DFT results

* C17H16ClNO (space group P21): r2SCAN+rVV10 shifted to the HSE06 gap n (λ = 589 nm, E at 41° to a) 1.70, RI at 589 nm (along b) 1.76, principal refractive index at 589 nm (axis inclined 36° to c) 2.07
* KLiPbCl6 (space group P312): r2SCAN+rVV10 shifted to the HSE06 gap no(589 nm) 1.92, real part of the refractive index for E ∥ c at 589 nm 1.85
* Ba2Ta2O7 (space group Imma): r2SCAN shifted to the HSE06 gap real part of the refractive index for E ∥ a at 589 nm 2.08, RI at 589 nm (along b) 2.11, real part of the refractive index for E ∥ c at 589 nm 2.13
* Ag4GeO4 (space group P-1): r2SCAN shifted to the HSE06 gap n (λ = 589 nm, E at 43° to a) 2.48, index of refraction at 589 nm along a principal axis tilted 23° from b 2.49, principal refractive index at 589 nm (axis inclined 40° to c) 2.57